Computed values

V_O near the a-HfO2/a-Al2O3 interface, 5.0 Å into the amorphous Al2O3 from interface 1, at a site bonded to 3 Al; r²SCAN (remark: one site in one model; a metastable level in HSE06; includes a wider rearrangement of the stack; a lower state of another sort isn't counted; not converged with the cell's size; an unsure charge correction; a lower structure may be missing; the same calculation in HSE06 missed its lab check); thermodynamic transition level ε(+2/+1) relative to the valence band maximum of amorphous HfO2: 3.01 eV